Simulation summary

Task: estimate the MACE-MPA-0 (machine-learned potential) result for boron incorporated on the zinc sublattice in Ba2ZnO3 (barium zinc oxide) (C2/c) (site fraction 1/4).
Answer: energy of substitution -1.29 eV

Q: What does r²SCAN give for CaNi2Ga (C2/m)?
A: The unit-cell edge length a is 9.047 angstrom, the unit-cell parameter b is 5.220 angstrom and the lattice constant c is 8.368 angstrom.

Task: estimate the r²SCAN result for neutral zinc on the copper site (Zn_Cu) in Cu₂Se₂SnTe₂Zn (Fmm2) (32 atoms per supercell).
Answer: mean outward relaxation of the nearest neighbours around the defect 0.060 angstrom and maximum displacement of a host atom from its unrelaxed position 0.081 angstrom

Task: estimate the HSE result for AgCoRu₆ (P4/mmm).
Answer: DOS within ~0.4 eV of EF 0.842 states/eV per atom

Q: What does PET-OMat-S (machine-learned potential) give for the (100) surface plane of CoCuPt₂ (I4/mmm) (5.7 Å slab)?
A: The γ_surf is 1.98 J m-2.

Task: estimate the SevenNet-l3i5 (machine-learned potential) result for a sulfur substitutional on oxygen (S_O) (next to 2 Cu) in Ba₂CuO₃ (Immm) (sublattice concentration 1/15).
Answer: energy of substitution 2.34 eV

Task: estimate the DFT-LDA result for Co₄KRbSe₄ (Cmmm) (remark: doubtful: it includes the strain energy of another functional's geometry).
Answer: excess enthalpy over a mechanical mixture of I4/mmm RbCo₂Se₂ and I4/mmm KCo₂Se₂ 3.285 meV per atom

Q: What does r²SCAN give for Mg3HgSe3Te (Pm)?
A: The atomic volume is 28.6 Å³ per atom.

Q: What does mBEEF give for a (100) film of Sc2Al3Ge2 (about 10 Å thick (on the ordered crystal's own axes), with Ga for the outermost Al)?
A: The WF is 4.21 eV.

Q: What does HSE give for a germanium substitutional on titanium (Ge_Ti) in cubic Laves phase Co₂Ti (with 25% germanium)?
A: The DOS within ~0.4 eV of EF is 0.741 states/eV per atom.

Q: What does HSE give for Bi₂O₈SiSr (P-3)?
A: The me* is 0.41 m_e.

Task: estimate the DFT-LDA result for a neutral zinc monovacancy (V_Zn) in La₄Mg₃Zn (P4/mmm) (32 atoms per supercell).
Answer: DOS within ~0.4 eV of EF 1.022 states/eV per atom